Calculations on Pb9Sn2Si in No. 156 with PET-MAD-S 1.6 (machine-learned potential) yield an elastic constant C44 of 11.33 GPa, a Poisson's ratio (Hill average) of 0.336, a longitudinal speed of sound in a polycrystal of 2.619 km/s, a transverse speed of sound in a polycrystal of 1.303 km/s and an elastic Debye temperature of 129.0 K.
Calculations on AlMo2 in No. 194 with SevenNet-l3i5 (machine-learned potential) yield an elastic constant C44 of 11.35 GPa, a Poisson's ratio (Hill average) of 0.435, a longitudinal speed of sound in a polycrystal of 5.483 km/s, a transverse speed of sound in a polycrystal of 1.863 km/s and an elastic Debye temperature of 253.5 K.
With MACE-MPA-0 (machine-learned potential), we obtain for AlLa2SrO in No. 123 an elastic constant C44 of 39.91 GPa, a Poisson's ratio (Hill average) of 0.237, a longitudinal speed of sound in a polycrystal of 4.497 km/s, a transverse speed of sound in a polycrystal of 2.639 km/s and an elastic Debye temperature of 295.1 K.
With PBEsol, we obtain for KNaBaSn in F-43m an elastic constant C44 of 12.11 GPa, a Poisson's ratio (Hill average) of 0.266, a longitudinal speed of sound in a polycrystal of 2.940 km/s, a transverse speed of sound in a polycrystal of 1.660 km/s and an elastic Debye temperature of 169.0 K.